IrPtSi2 (P2_1/m, monoclinic), (001)-plane biaxial strain: +1.5% by PET-OMAD-S (machine-learned potential) -> average volume per atom 14.7 A^3/atom
WMoSe3Te, sheet by GGA-PBE -> hole effective mass (harmonic mean over directions) 0.572 m_0
LaAlTa2O8 (C2) by MACE-MPA-0 (machine-learned potential) -> VRH shear modulus G 53.22 GPa, aggregate Young's modulus Y (VRH) 133.7 GPa, Hill-averaged Poisson ratio 0.256, aggregate compressional wave velocity VP 4.923 km/s, polycrystalline transverse sound velocity 2.819 km/s, elastic Debye temperature θD 391.1 K
TaMoS4, sheet by WC -> vacuum work function 6.05 eV
AlB2-type TaB2 (P6/mmm), at 2 GPa by GGA-PBEsol -> electronic DOS in a window of about ±0.2 eV centered on the Fermi energy 0.332 states/eV per atom, average Fermi velocity 8.864 10⁵ m/s
PbTi2ZrO6 (P4/mmm, tetragonal) by WC -> electronic DOS in a window of about ±0.2 eV centered on the Fermi energy 0.319 states/eV per atom
Cd2SbPTe6 (Cm, monoclinic) by PBE+D3(BJ) -> formation energy -0.01 eV/atom
CsAgF3 (I4/mcm, tetragonal), (100)-plane biaxial strain: -2.4% by r²SCAN -> electronic DOS in a window of about ±0.2 eV centered on the Fermi energy 0.205 states/eV per atom, energy relative to the unstrained structure 6.872 meV per atom, mean biaxial stress (tension positive) -2.463 GPa
Ti2InN (P6_3/mmc, hexagonal), uniaxial [0001] strain of +3% by LDA -> unit-cell parameter a 3.002 Å, unit-cell edge length c 14.15 Å, ρ_calc 6.754 g/cm³, average nearest-neighbour interatomic distance 2.291 Å, minimum first-shell distance around N 2.064 Å, longest N bond length in the first coordination shell 2.064 Å [measured: unstrained Ti2InN (hexagonal, P63/mmc): a = 3.07, c = 13.97 Å, density = 6.54 g/cm³ (X-ray density)]
W2Mo3N5 (P-6m2, hexagonal), uniaxial [0001] strain of +1.6% by r2SCAN+rVV10 (remark: doubtful) -> electronic DOS g(EF) 0.594 states/eV per atom
VMoN2 (P-6m2), +2% biaxial strain in the (0001) plane by MACE-MPA-0 (machine-learned potential) -> lowest optical-branch frequency at the BZ center (negative for an imaginary mode) 91.13 1/cm
Rb2CrW3O12 (C2/m) by PBE+U -> average volume per atom 15.3 A^3/atom